1. BaAuIn2Sn (Imm2): r2SCAN meta-GGA plasma frequency 4.51 eV, rms Fermi velocity 7.53 ×10⁵ m/s, resistivity times mean free path 19.2 ×10⁻¹⁶ Ω m², lowest plasma frequency 3.44 eV, highest plasma frequency 5.08 eV, resistivity times mean free path along best axis 14.8 ×10⁻¹⁶ Ω m²
2. orthorhombic Zr5Ir6Zn (Immm): r2SCAN meta-GGA states at the Fermi level 0.58 per eV per atom